Computed values

Compound, System, Method, Remark, Result
OH-covered a-InGaZnO4 with 6.9 OH nm⁻², "reaction O-SnBr3* + H2O → O-SnBr2(OH)* + HBr (co-reactant's ligand exchange; following O-H* + SnBr4 → O-SnBr3* + HBr; the grafted Sn is bonded to two O of the surface), 1.16 nm² simulation cell", transition-state theory on r²SCAN+rVV10, this method missed its lab check on barriers; a lower path may exist; one patch of a glass that a learned potential made; the barrier may be largely the molecule's release from another site; the products lie above the transition state; the saddle may be that of another motion, "log10 of the reaction rate per free site in s⁻¹ from the gas at 1 Torr and 200 °C -3.4; log10 of the reaction rate per free site in s⁻¹ from the gas at 1 Torr and 300 °C -2.3; log10 of the reaction rate per free site in s⁻¹ from the gas at 1 Torr and 400 °C -1.5; log₁₀ of the first-order rate constant for reaction from the adsorbed state, in s⁻¹, at 100 °C -7.7; log₁₀ of the first-order rate constant for reaction from the adsorbed state, in s⁻¹, at 200 °C -3.1; log₁₀ of the first-order rate constant for reaction from the adsorbed state, in s⁻¹, at 300 °C -0.1"
pseudomorphic Ir film on Nb(100), -, DFT (PBEsol), the same calculation in r2SCAN+rVV10 missed its lab check on wetting, "energy per atom to add ML 1, referenced to strain-free bulk metal (negative if wetting) -0.93 eV; incremental formation energy per atom of layer 2 vs. unstrained bulk metal 1.00 eV; incremental formation energy per atom of layer 3 vs. unstrained bulk metal 0.46 eV; areal energy cost of depositing the first monolayer from the bulk metal (negative if favorable) -1.39 J/m²; adsorption energy per atom of the first monolayer, free-atom reference (positive = exothermic) 9.30 eV; subsurface burial energy of the first monolayer, per atom (negative if burial is favored) 0.27 eV"